transition-state theory on rev-vdW-DF2//r²SCAN+rVV10 run on α-cristobalite SiO2(101) with 4.9 single silanols per nm², reaction O-H* + Ta(NtBu)(NMe2)3 → O-Ta(NtBu)(NMe2)2* + HNMe2 (first ligand exchange), 1.63 nm² cell (remark: r2SCAN+rVV10 missed its lab check on barriers; a barrierless path may exist; a lower path may exist) finished: log10 k for the surface reaction of the adsorbed reactant (k in s⁻¹, 100 °C) = 11.6, log10 k for the surface reaction of the adsorbed reactant (k in s⁻¹, 200 °C) = 11.7, log10 k for the surface reaction of the adsorbed reactant (k in s⁻¹, 300 °C) = 11.9, log10 k for the surface reaction of the adsorbed reactant (k in s⁻¹, 400 °C) = 11.9
PBEsol ΔSCF on r²SCAN+rVV10 geometries run on amorphous HfO2 with 6.7 F per nm², Cl atom (in ClF; bonded to F) of reacted ClF3 (split into ClF2 (on Hf) and F (on Hf)), coverage 0.84 per nm² (remark: not checked against measurements; one small patch, and a learned potential made the glass; the surface is metastable, as it has a lower form; other products may be lower; less sure, as electrons probably drifted into a level that the hole pulls down) finished: shift in Cl 2p3/2 core ionisation energy relative to chlorine attached to 3 F in ClF3 gas = -6.48 eV